According to DFT-HSE06, triclinic BaAg2SnS3Te in P1 has a theoretical band gap of 1.3 eV.